the aqueous cleavage of the Ge-O bond of Ge(OH)-OGeOH (a cluster model of GeO) by H3PO4, 3 further explicit waters, etchant at 1 mol/L, associative path by LC-ωPBE-D3(BJ)/SMD//B3LYP-D4 (remark: this method missed its lab check; the change with temperature is unreliable; counts from a minimum that may not be reached; rough, as its top isn't a saddle) → log10(k_Eyring/s⁻¹) per bond at 80 °C with 1 mol/L etchant 8.3, log10(k_Eyring/s⁻¹) per bond at 160 °C with 1 mol/L etchant 7.8
the aqueous oxidation of the Si-Ge bond of SiH(GeH3)(OH)-GeH3 (a cluster model of SiGe) by H2SO5, 3 further explicit waters, etchant at 1 mol/L, its parts already together, multistep oxidation by r2SCAN-D4/SMD//B3LYP-D4 (remark: this method missed its lab check; the change with temperature is unreliable; ωB97M-V's barriers for Ge and SiGe are far above those from measured etch rates) → log₁₀(k_TST/s⁻¹) per bond (80 °C, [preassociated etchant] = 1 M) 1.5, log₁₀(k_TST/s⁻¹) per bond (130 °C, [preassociated etchant] = 1 M) 1.9
reaction of HCl with Cd(OH)(H₂O)₂–SeH (model compound for CdSe) that cleaves the Cd–Se linkage in aqueous solution, 1 M pre-complexed etchant, +3 explicit H2O, new metal-ligand bond forms first by LC-ωPBE-D3(BJ)/SMD//B3LYP-D4 (remark: this method missed its lab check; the change with temperature is unreliable; the metal has fewer neighbors than in many solids, so may react far more easily than its film; the metal may hold too few waters; ωB97M-V's barriers on metals are below measured ones) → log₁₀(k_TST/s⁻¹) per bond (80 °C, [preassociated etchant] = 1 M) 5.7
aqueous cleavage of the Ti-N bond of Ti(OOH)(OH)2-NHTi(OH)3 (a cluster model of titanium nitride in peroxide) by H2O2 (keeping its O-O bond), plus 3 explicit H2O, etchant conc. 1 M, route beginning with attachment of the incoming group to the metal by LC-ωPBE-D3(BJ)/SMD//B3LYP-D4 (remark: this method missed its lab check; the change with temperature is unreliable; the vibrations don't confirm a saddle; the metal has fewer neighbors than in many solids, so may react far more easily than its film; the metal may hold too few waters; ωB97M-V's barriers on metals are below measured ones; forms with a further bridge, which can be much lower, were left out) → log10(k_Eyring/s⁻¹) per bond at 80 °C with 1 mol/L etchant 4.7
H₃PO₄-assisted Si-Ge hydrolysis step in aqueous etching of SiGe (modeled by the SiH(GeH₃)₂-GeH₃ cluster), 3 additional explicit water molecules, 1 M etchant, direct pathway without adduct formation by r2SCAN-D4/SMD//B3LYP-D4 (remark: this method missed its lab check; the change with temperature is unreliable; ωB97M-V's barriers for Ge and SiGe are far above those from measured etch rates) → log10(k_Eyring/s⁻¹) per bond at 80 °C with 1 mol/L etchant -8.1, log10(k_Eyring/s⁻¹) per bond at 160 °C with 1 mol/L etchant -6.0
aqueous cleavage of the Si-O bond of Si(OH)3-OB(OH)3⁻ (a cluster model of borosilicate glass) by two HF, 3 additional explicit water molecules, 1 M preassociated etchant, associative pathway by PBE0-D3(BJ)/SMD//B3LYP-D4 (remark: this method missed its lab check; the change with temperature is unreliable) → log₁₀(k_TST/s⁻¹) per bond (80 °C, [preassociated etchant] = 1 M) 2.7
the aqueous cleavage of the Si-Ge bond of SiH2(GeH3)-GeH3 (a cluster model of SiGe) by HF, 6 further explicit waters, etchant at 1 mol/L, associative path by LC-ωPBE-D3(BJ)/SMD//B3LYP-D4 (remark: this method missed its lab check; the change with temperature is unreliable; rough, as its top isn't a saddle; ωB97M-V's barriers for Ge and SiGe are far above those from measured etch rates) → log10(k_Eyring/s⁻¹) per bond at 80 °C with 1 mol/L etchant -4.9
reaction of H₃PO₄ with WO₂(OH)–OWO₂OH (model compound for WO₃) that cleaves the W–O linkage in aqueous solution, 1 additional explicit water molecule(s), 1 M etchant, pathway starting with coordination of the new group to the metal by ωB97M-V/C-PCM//B3LYP-D4 (remark: this method missed its lab check; the change with temperature is unreliable; the metal has fewer neighbors than in many solids, so may react far more easily than its film; the metal may hold too few waters; ωB97M-V's barriers on metals are below measured ones; forms with a further bridge, which can be much lower, were left out) → log10(k_Eyring/s⁻¹) per bond at 80 °C with 1 mol/L etchant 5.3, log10(k_Eyring/s⁻¹) per bond at 160 °C with 1 mol/L etchant 6.8
Si–Ge bond cleavage in SiH₂(GeH₃)-GeH₃ (a cluster model of SiGe) by HF₂⁻ in aqueous solution, A-type (associative) path, +1 explicit H2O, 1 M etchant by PBE0-D3(BJ)/SMD//B3LYP-D4 (remark: this method missed its lab check; the change with temperature is unreliable; a lower path may exist; with so few waters the barrier may be far off; ωB97M-V's barriers for Ge and SiGe are far above those from measured etch rates) → log10(k_Eyring/s⁻¹) per bond at 80 °C with 1 mol/L etchant -3.5
aqueous Si–Si hydrolysis of the silicon model cluster Si(SiH₃)(OH)₂–SiH₃, associative pathway in pure water, 6 extra explicit H2O by r2SCAN-D4/SMD//B3LYP-D4 (remark: this method missed its lab check; the change with temperature is unreliable) → per-bond log10 TST rate (rate in s⁻¹) in water alone at T = 80 °C 0.6, per-bond log10 TST rate (rate in s⁻¹) in water alone at T = 160 °C 1.1
Zr-N bond breaking by aqueous HCl etchant on surface-oxidized Zr nitride (surface cluster model Zr(OH)₃-NH₂), 1 M pre-complexed etchant, +3 explicit H2O, new metal-ligand bond forms first by r2SCAN-D4/SMD//B3LYP-D4 (remark: this method missed its lab check; the metal has fewer neighbors than in many solids, so may react far more easily than its film; the metal may hold too few waters; ωB97M-V's barriers on metals are below measured ones) → log₁₀(k_TST/s⁻¹) per bond (25 °C, [preassociated etchant] = 1 M) 4.0
Si–N bond cleavage in water of the SiON model cluster Si(OSiH₃)₃–NHSiH₃ by HF with added HCl, 3 additional explicit water molecules, 1 M preassociated etchant, associative pathway by PBE0-D3(BJ)/SMD//B3LYP-D4 (remark: this method missed its lab check; the change with temperature is unreliable; ωB97M-V's Si-N barriers are far below those from measured etch rates) → log₁₀(k_TST/s⁻¹) per bond (80 °C, [preassociated etchant] = 1 M) 4.8